Computed values

According to LAK with a full core hole on r2SCAN geometries, an O atom (neighbours Ga at 1.86 Å (which has 4 O), Ga at 1.93 Å (5 O), In at 2.06 Å (5 O); 3.76 Å from the defect) at an O vacancy (charge 0; the missing O was bonded to 3 Ga; nearest metals Ga at 1.5 Å, Ga at 1.6 Å, Ga at 2.3 Å, In at 3.5 Å and Ga at 3.7 Å) in a-InGaO (In:Ga = 1:5) (remark: such values missed their lab check; a learned potential made the glass) has an O K-edge absorption onset shift relative to the same atom without the defect of -0.27 eV and a ΔE$_{centroid}$ (O K-edge XAS, relative to the same atom without the defect) of 0.10 eV.